First-principles data

With B2GP-PLYP-D3(BJ)//ωB97X-D3(BJ), we obtain for electron-impact dissociative attachment of PCl3 gas forming PCl2 and Cl⁻ (remark: not checked against measurements) a thermodynamic energy threshold E_thr at 0 K of -0.33 eV.

Calculations on the reaction HfCl2Br2(g) + e⁻ → HfCl2Br⁺(g) + Br⁻(g) + e⁻ with PBE0-D3(BJ)//ωB97X-D3(BJ) (remark: not checked against measurements) yield a thermodynamic energy threshold E_thr at 0 K of 8.92 eV.

Calculations on the gas-phase dissociative ionization e⁻ + AlMe2Br → AlMeBr⁺ + CH3 + 2 e⁻ with CCSD(T)//ωB97X-D3(BJ) (remark: not checked against measurements) yield a thermodynamic energy threshold E_thr at 0 K of 10.38 eV.

With ωB97M-V//ωB97X-D3(BJ), we obtain for electron-impact dissociative attachment of IrF2Cl2 gas forming IrFCl2 and F⁻ (remark: not checked against measurements) a thermodynamic energy threshold E_thr at 0 K of -0.09 eV.

Calculations on the gas-phase dissociative ionization e⁻ + NiH(dmap) → NiH⁺ + dmap + 2 e⁻ (dmap: 1-dimethylamino-2-propoxo) with ωB97M-V//ωB97X-D3(BJ) (remark: not checked against measurements) yield a thermodynamic energy threshold E_thr at 0 K of 12.20 eV.

With r²SCAN-D4//ωB97X-D3(BJ), we obtain for the gas-phase dissociative ionization e⁻ + GaCl(NEtMe) → Ga(NEtMe) + Cl⁺ + 2 e⁻ (remark: not checked against measurements) a thermodynamic energy threshold E_thr at 0 K of 15.70 eV.

Calculations on the gas-phase ion-pair formation e⁻ + HfCl3(dmp) → HfCl2(dmp)⁺ + Cl⁻ + e⁻ (dmp: 3-dimethylaminopropyl) with r²SCAN-D4//ωB97X-D3(BJ) (remark: not checked against measurements) yield a thermodynamic energy threshold E_thr at 0 K of 6.95 eV.

Calculations on the gas-phase electron-impact dissociative ionization e + MoCl(CO)2 → MoCl(CO)⁺ + CO + 2e with CCSD(T)//ωB97X-D3(BJ) (remark: not checked against measurements; a ground state's spin is unsure) yield a thermodynamic energy threshold E_thr at 0 K of 9.27 eV.

Calculations on the gas-phase ion-pair formation e⁻ + InCl2(dmae) → InCl(dmae)⁺ + Cl⁻ + e⁻ (dmae: 2-dimethylaminoethoxo) with B2GP-PLYP-D3(BJ)//ωB97X-D3(BJ) (remark: not checked against measurements) yield a thermodynamic energy threshold E_thr at 0 K of 6.99 eV.

With r²SCAN-D4//ωB97X-D3(BJ), we obtain for dissociative electron attachment to gas-phase Al(AsH3) giving Al⁻ + AsH3 (remark: not checked against measurements) a thermodynamic energy threshold E_thr at 0 K of -0.26 eV.

Calculations on the gas-phase dissociative ionization e⁻ + Ti(OMe) → Ti + OCH3⁺ (rearranged) + 2 e⁻ with PBE0-D3(BJ)//ωB97X-D3(BJ) (remark: not checked against measurements; a ground state's spin is unsure) yield a thermodynamic energy threshold E_thr at 0 K of 11.49 eV.

With PBE0-D3(BJ)//ωB97X-D3(BJ), we obtain for the gas-phase dissociative electron attachment e⁻ + RuCp(CO)2 → Ru(CO)2 + Cp⁻ (remark: not checked against measurements) a thermodynamic energy threshold E_thr at 0 K of 2.33 eV.

Calculations on the gas-phase ion-pair formation e⁻ + Zn(allyl)Me → ZnMe⁺ + allyl⁻ + e⁻ with B2GP-PLYP-D3(BJ)//ωB97X-D3(BJ) (remark: not checked against measurements) yield a thermodynamic energy threshold E_thr at 0 K of 9.20 eV.

With PBE0-D3(BJ)//ωB97X-D3(BJ), we obtain for the gas-phase dissociative ionization e⁻ + GeH3(NHMe) → GeH3 + NHMe⁺ (rearranged) + 2 e⁻ (remark: not checked against measurements) a thermodynamic energy threshold E_thr at 0 K of 9.22 eV.

Calculations on non-resonant production of the Ni⁺/I⁻ ion pair by electron impact on gaseous NiI with ωB97M-V//ωB97X-D3(BJ) (remark: not checked against measurements) yield a thermodynamic energy threshold E_thr at 0 K of 7.53 eV.

Calculations on the gas-phase dissociative ionization e⁻ + ScH(vinyl)2 → ScH(vinyl)⁺ + C2H3 + 2 e⁻ with PBE0-D3(BJ)//ωB97X-D3(BJ) (remark: not checked against measurements) yield a thermodynamic energy threshold E_thr at 0 K of 9.50 eV.

Calculations on dissociative electron ionisation of an isolated ZrCl4(NH3) molecule into ZrCl3(NH3)⁺, atomic chlorine and 2 outgoing electrons with B2GP-PLYP-D3(BJ)//ωB97X-D3(BJ) (remark: not checked against measurements) yield a thermodynamic energy threshold E_thr at 0 K of 10.99 eV.

With ωB97M-V//ωB97X-D3(BJ), we obtain for the gas-phase ion-pair formation e⁻ + Si(NEt2) → Si⁻ + NEt2⁺ (rearranged) + e⁻ (remark: not checked against measurements) a thermodynamic energy threshold E_thr at 0 K of 7.69 eV.

Calculations on the electron-induced fragmentation of a free Ru(C6H6) molecule into a singly charged ruthenium cation, neutral C6H6 and 2 outgoing electrons with ωB97M-V//ωB97X-D3(BJ) (remark: not checked against measurements; unsure, as CCSD(T) disagrees; an atom's spin-orbit lowering may be too small) yield a thermodynamic energy threshold E_thr at 0 K of 8.79 eV.

With ωB97M-V//ωB97X-D3(BJ), we obtain for the gas-phase ion-pair formation e⁻ + SbCl2I → SbCl2⁺ + I⁻ + e⁻ (remark: not checked against measurements) a thermodynamic energy threshold E_thr at 0 K of 7.43 eV.

Calculations on dissociative electron ionisation of an isolated SiFBr2I molecule into SiFBr2⁺, atomic iodine and 2 outgoing electrons with ωB97M-V//ωB97X-D3(BJ) (remark: not checked against measurements) yield a thermodynamic energy threshold E_thr at 0 K of 10.92 eV.

Calculations on dissociative electron ionisation of an isolated HfF2Cl molecule into HfF2⁺, atomic chlorine and 2 outgoing electrons with B2GP-PLYP-D3(BJ)//ωB97X-D3(BJ) (remark: not checked against measurements) yield a thermodynamic energy threshold E_thr at 0 K of 12.78 eV.

With ωB97M-V//ωB97X-D3(BJ), we obtain for the gas-phase ion-pair formation e⁻ + Ni(C2Me2)(CO)2 → Ni(CO)2⁻ + MeC≡CMe⁺ + e⁻ (C2Me2: 2-butyne) (remark: not checked against measurements; the double hybrid and the other functionals disagree) a thermodynamic energy threshold E_thr at 0 K of 10.24 eV.

Calculations on the gas-phase dissociative electron attachment e⁻ + WF6(NMe3) → WF6⁻ + NMe3 with B2GP-PLYP-D3(BJ)//ωB97X-D3(BJ) (remark: not checked against measurements) yield a thermodynamic energy threshold E_thr at 0 K of -2.50 eV.